Calculated properties

Compound & Symmetry & Case & Theory & Ionization potential [eV] \\
\hline
(0 1 0) Sc(SH)S surface & Cmc21 & - & r2SCAN+rVV10 & 6.30 \\
(0 2 1) K4P3 surface & Cmcm & - & DFT-r2SCAN & 1.30 \\
CaAs2P & P-1 & (100) surface & DFT-r2SCAN & 3.62 \\
NaTl3Se4 & P4/mcc & (110) surface & DFT-r2SCAN & 4.82 \\